Simulation summary

Formula; Case; Theory; Remark; Result
bare W(110) surface; "reaction HfCp(NMe2)3 → C11H22HfN3* + H* (by C-H scission; HfCp(NMe2)3 = (cyclopentadienyl)tris(dimethylamido)hafnium) at a full inhibitor layer of 3-hexyne (bound by hexyne → C6H9* + ½ H2; 3.4 per nm²), 1.48 nm² cell"; r²SCAN+rVV10; not checked against measurements; "transition-state energy referenced to the reactants at infinite separation 1.83 eV; reaction barrier from the adsorbed state 2.66 eV; TS energy on the inhibited surface relative to that on the uninhibited surface, each at its best site 5.05 eV"
amorphous HfO₂ film surface with an areal OH density of 6.7/nm²; "reaction O-[C6H11]* + MoO2Cl2 → O-MoOCl2(O[C6H11])* at a full inhibitor layer of 3-hexyne (bound by hexyne + H* → C6H11*; 2.5 per nm²), 1.19 nm² cell"; rev-vdW-DF2//r²SCAN+rVV10; "not checked against measurements; from a constrained structure, not a true saddle; one patch of a glass that a learned potential made"; "transition-state energy referenced to the reactants at infinite separation 1.09 eV; reaction barrier from the adsorbed state 1.41 eV"
bare Ru(0001) surface; "reaction [C5H14NSi]* + Ru(EtCp)(NC4H4) → EtCp* + [C5H14NSi]Ru(NC4H4)* (Ru(EtCp)(NC4H4) = (ethylcyclopentadienyl)(pyrrolyl)ruthenium) at a full inhibitor layer of (dimethylamino)trimethylsilane (bound by SiMe3(NMe2) → SiC5H14N* + ½ H2; 1.9 per nm²), 1.57 nm² cell"; r²SCAN+rVV10; "not checked against measurements; from a constrained structure, not a true saddle"; "transition-state energy referenced to the reactants at infinite separation 4.23 eV; reaction barrier from the adsorbed state 4.95 eV"
hydroxylated m-ZrO₂(-111) with 4.5 × 10¹⁴ bridging OH/cm²; "reaction O-H* + Ru(EtCp)2 → O-Ru(EtCp)* + EtCpH (Ru(EtCp)2 = bis(ethylcyclopentadienyl)ruthenium) at a full inhibitor layer of 3-hexyne (bound by hexyne + H* → C6H11*; 3.0 per nm²), less one molecule per cell,, 1.33 nm² cell"; ωB97M-V//r²SCAN+rVV10; "not checked against measurements; the reference layer relaxed to a lower form"; "transition-state energy referenced to the reactants at infinite separation 1.30 eV; reaction barrier from the adsorbed state 2.26 eV; TS energy on the inhibited surface relative to that on the uninhibited surface, each at its best site 0.29 eV; reaction energy with the products still adsorbed, referenced to the separated reactants 1.11 eV; net reaction energy with reactants and products at infinite separation 2.41 eV"
amorphous SiO2 with 4.1 OH per nm²; "reaction O-H* + AlCl3 → O-AlCl2* + HCl at a full inhibitor layer of (dimethylamino)trimethylsilane (bound by SiMe3(NMe2) + H* → SiC3H9* + C2H7N; 2.8 per nm²), less one molecule per cell,, 1.45 nm² cell"; rev-vdW-DF2//r²SCAN+rVV10; "not checked against measurements; one patch of a glass that a learned potential made; the slab has a lower form"; "transition-state energy referenced to the reactants at infinite separation -0.63 eV; reaction barrier from the adsorbed state 0.66 eV; TS energy on the inhibited surface relative to that on the uninhibited surface, each at its best site 0.35 eV; reaction energy with the products still adsorbed, referenced to the separated reactants -1.15 eV; net reaction energy with reactants and products at infinite separation -0.78 eV"
OH-terminated a-Al₂O₃, 7.2 OH/nm²; etch step *Al + *OH + HF(g) + HF(g) → *Al-F + HF(g) + H2O(g) (HF turning OH into H2O, with a second HF as the proton's relay), 1.11 nm² cell; r²SCAN+rVV10; "not checked against measurements; one patch of a glass that a learned potential made; the surface is metastable, as it has a lower form"; "energy of the TS referenced to the separated reactants -1.30 eV; reverse barrier from the adsorbed products 0.49 eV; overall barrier height with desorption, max(Ej − Ei) for state j after state i 1.13 eV"
amorphous SiCN:H with a hydrogen content of 39 at.% (simulation cell Si₃₆N₂₂C₂₈H₅₄); reaction Si-CH3 + HCl → Si-Cl + CH4 of one molecule with one Si-CH3 bond, mean over 3 typical bonds; PBE0-D3(BJ) on r²SCAN+rVV10 geometries; "barely checked against measurements; the glass is a bond-switching model; probably about 0.2 eV too low, to judge by coupled cluster on molecules; many such bonds gave no path; at some sites a higher saddle may lie on the way"; "ΔE‡ (relative to the separated gas molecule and glass) 1.26 eV; ΔE‡ relative to the molecule's lowest minimum beside the bond 1.75 eV"
non-crystalline SiC hydrogenated to 42 at.% H (cell formula Si₄₀C₄₄H₆₀); reaction Si-C + NH3 → Si-NH2 + H-C of one molecule with one Si-C bond, at one 1.91 Å bond picked for a low transition state and for a low product, with the attacked Si bonded to 1 H and 3 C, and the leaving C to 1 H and 3 Si at angles of 101°, 103° and 131° to the bond; r²SCAN+rVV10; "barely checked against measurements; the glass is a bond-switching model; probably about 0.2 eV too low, to judge by coupled cluster on molecules"; "ΔE‡ (relative to the separated gas molecule and glass) 0.99 eV; ΔE‡ relative to the molecule's lowest minimum beside the bond 0.97 eV"
hydrogenated amorphous silicon nitride (SiN:H) with 20% H (modelled as Si44N62H26); reaction Si-H + HBr → Si-Br + H2 of one molecule with one Si-H bond, lowest found in a search over such bonds; r²SCAN+rVV10; "barely checked against measurements; the glass is a bond-switching model; probably about 0.2 eV too low, to judge by coupled cluster on molecules; the molecule may have easier ways to react"; ΔE‡ (relative to the separated gas molecule and glass) 0.77 eV
bare TiN(100) surface; "reaction MoOCl4 → MoOCl3* + Cl* at a full inhibitor layer of butanal (bound by butanal → C4H7O* + ½ H2; 5.6 per nm²), less one molecule per cell,, 1.78 nm² cell"; optB88-vdW//r²SCAN+rVV10; "not checked against measurements; from a constrained structure, not a true saddle"; "transition-state energy referenced to the reactants at infinite separation -2.71 eV; TS energy on the inhibited surface relative to that on the uninhibited surface, each at its best site 2.06 eV"
bare Cu(111) surface; "reaction Ru(EtCp)2 → C14H17Ru* + H* (by C-H scission; Ru(EtCp)2 = bis(ethylcyclopentadienyl)ruthenium) at a full inhibitor layer of iodoethane (bound by EtI → C2H5* + I*; 2.7 per nm²), 1.48 nm² cell"; optB88-vdW//r²SCAN+rVV10; not checked against measurements; "transition-state energy referenced to the reactants at infinite separation 1.11 eV; reaction barrier from the adsorbed state 2.00 eV; TS energy on the inhibited surface relative to that on the uninhibited surface, each at its best site 0.94 eV; reaction energy with the products still adsorbed, referenced to the separated reactants 0.78 eV"
amorphous Si3N4 with 4.3 NH2 and 4.3 NH per nm²; "reaction [C6H4N3]* + Hf(NMe2)4 → NMe2* + [C6H4N3]Hf(NMe2)3 (Hf(NMe2)4 = tetrakis(dimethylamido)hafnium) at a full inhibitor layer of benzotriazole (bound by benzotriazole + NH2* → C6H4N3* + NH3; 3.4 per nm²), 1.16 nm² cell"; HSE06-D3(BJ)//r²SCAN+rVV10; "not checked against measurements; from a constrained structure, not a true saddle; its edge-sharing tetrahedra may be unusually reactive; one patch of a glass that a learned potential made; the slab has a lower form"; "transition-state energy referenced to the reactants at infinite separation 2.77 eV; reaction barrier from the adsorbed state 3.52 eV"
bare Mo(110) surface; "reaction HfCl4 → HfCl4* (between the inhibitors) at a full inhibitor layer of 3-hexyne (bound by hexyne → C6H9* + ½ H2; 3.3 per nm²), less one molecule per cell,, 1.54 nm² cell"; optB88-vdW//r²SCAN+rVV10; "not checked against measurements; the top may be a constrained point on the way into the layer"; "transition-state energy referenced to the reactants at infinite separation -0.23 eV; reaction barrier from the adsorbed state 0.42 eV"
amorphous HfSiO4; reaction Si-O + H2 → Si-H + H-O of one molecule with one Si-O bond, at one 1.6 Å bond picked for a low product, with the attacked Si bonded to 4 O, and the leaving O to 2 Si at an angle of 130° to the bond; r²SCAN+rVV10; "barely checked against measurements; a learned potential made the glass; probably about 0.2 eV too low, to judge by coupled cluster on molecules; the search is unsure in glasses with a metal; the attacked bond doesn't fully break"; "ΔE‡ (relative to the separated gas molecule and glass) 1.62 eV; ΔE‡ relative to the molecule's lowest minimum beside the bond 1.68 eV"
MgSiO₃ glass; reaction Mg-O + HF → Mg-F + H-O of one molecule with one Mg-O bond, at one 2.02 Å bond picked for a low product, with the attacked Mg bonded to 5 O, and the leaving O to 1 Si and 2 Mg at angles of 91° and 137° to the bond; PBE0-D3(BJ) on r²SCAN+rVV10 geometries; "barely checked against measurements; a learned potential made the glass; other bonds change too; probably about 0.2 eV too low, to judge by coupled cluster on molecules; the search is unsure in glasses with a metal; a higher saddle may lie on the way; counted from a lower form of the glass"; ΔE‡ (relative to the separated gas molecule and glass) 0.05 eV
organosilicate glass (SiCOH) with CH3/Si = 1 (Si₂₂C₂₂O₃₃H₆₆ model); reaction Si-O + HF → Si-F + H-O of one molecule with one Si-O bond, at one 1.63 Å bond picked for a low transition state, with the attacked Si bonded to 3 O and 1 C, and the leaving O to 2 Si at an angle of 132° to the bond; rev-vdW-DF2 on r²SCAN+rVV10 geometries; "barely checked against measurements; the glass is a bond-switching model; probably about 0.2 eV too low, to judge by coupled cluster on molecules; the highest of 2 saddles; a higher saddle may lie on the way"; "ΔE‡ (relative to the separated gas molecule and glass) 0.55 eV; ΔE‡ relative to the molecule's lowest minimum beside the bond 1.08 eV"
disordered RuO2 layer on Ru(0001), with 3.8 OH per nm² (a model of ruthenium's native oxide); "reaction Ru(tmm)(CO)3 → Ru(tmm)(CO)2* + CO (Ru(tmm)(CO)3 = tricarbonyl(trimethylenemethane)ruthenium) at a full inhibitor layer of (dimethylamino)trimethylsilane (bound by SiMe3(NMe2) + H* → SiC3H9* + C2H7N; 2.5 per nm²), less one molecule per cell,, 1.57 nm² cell"; rev-vdW-DF2//r²SCAN+rVV10; "not checked against measurements; from a constrained structure, not a true saddle; its electronic state is in doubt; one patch of a glass that a learned potential made; the true top may be higher"; "transition-state energy referenced to the reactants at infinite separation 0.89 eV; reaction barrier from the adsorbed state 1.07 eV; TS energy on the inhibited surface relative to that on the uninhibited surface, each at its best site 0.30 eV"
SiO₂ (amorphous, Si:OH = 6:1, model formula Si₃₆O₇₅H₆); reaction Si-O + H2O → Si-OH + H-O of one molecule with one Si-O bond, mean over 3 typical bonds; r²SCAN on r²SCAN+rVV10 geometries; "barely checked against measurements; the glass is a bond-switching model; probably about 0.2 eV too low, to judge by coupled cluster on molecules"; "ΔE‡ (relative to the separated gas molecule and glass) 1.35 eV; ΔE‡ relative to the molecule's lowest minimum beside the bond 1.66 eV"
amorphous Ta2O5; reaction Ta-O + H2O → Ta-OH + H-O of one molecule with one Ta-O bond, at one 2.06 Å bond picked for a low transition state, with the attacked Ta bonded to 5 O, and the leaving O to 2 Ta at an angle of 139° to the bond; rev-vdW-DF2 on r²SCAN+rVV10 geometries; "barely checked against measurements; a learned potential made the glass; other bonds change too; probably about 0.2 eV too low, to judge by coupled cluster on molecules; the search is unsure in glasses with a metal; the attacked bond doesn't fully break"; ΔE‡ (relative to the separated gas molecule and glass) -0.31 eV
amorphous TiO₂ film surface with an areal OH density of 4.1/nm²; "reaction O-H* + Hf(NMe2)4 → O-Hf(NMe2)3* + HNMe2 (Hf(NMe2)4 = tetrakis(dimethylamido)hafnium) at a full inhibitor layer of acetylacetone (enol) (bound by Hacac + OH* → C5H7O2* + H2O; 2.0 per nm²), 1.46 nm² cell"; rev-vdW-DF2//r²SCAN+rVV10; "not checked against measurements; one patch of a glass that a learned potential made"; "transition-state energy referenced to the reactants at infinite separation -0.18 eV; reaction barrier from the adsorbed state 0.62 eV; TS energy on the inhibited surface relative to that on the uninhibited surface, each at its best site 1.59 eV; reaction energy with the products still adsorbed, referenced to the separated reactants -1.58 eV; net reaction energy with reactants and products at infinite separation -1.20 eV"
hydroxylated rutile-SnO₂(110) carrying 4.7 terminal OH nm⁻² and 4.7 bridging OH nm⁻²; reaction O-H* + HfCl4 → O-HfCl3* + HCl (first ligand exchange), 1.29 nm² cell; r²SCAN+rVV10; "this method missed its lab check on barriers; a higher saddle may lie on the way; sensitive to the slab's thickness"; "apparent barrier referenced to separated reactants -1.03 eV; reverse barrier from the adsorbed products 0.16 eV"
bare Si(100) slab with buckled Si–Si dimers in p(2×2) periodicity; reaction Si3H8 → Si2H5* + SiH3*, 1.18 nm² cell; r²SCAN+rVV10; "this method missed its lab check on barriers; a higher saddle may lie on the way; a lower path may exist"; "transition-state energy referenced to the reactants at infinite separation -0.79 eV; maximum barrier from a local minimum on the reaction path 1.67 eV"